Simulation summary

| Crystal | System | Theory | Average Ta–O(ligand) bond length [angstrom] | Mean Ta–O(hydroxido) bond length [angstrom] | ⟨r(Ta–OH2)⟩ [angstrom] | Number of H-bonds donated to outer-shell waters | Number of hydrogen bonds accepted from outer-sphere water molecules |
|---|---|---|---|---|---|---|---|
| [Ta(HCO$_3$)(OH)$_4$(H$_2$O)] dissolved in water | octahedral, singlet, ligand bound by 1 O, protonated at O; ligand, in any protonation state: carbonate | B3LYP-D4/C-PCM with 12 explicit outer waters | 2.079 | 1.949 | 2.228 | 6 | 6 |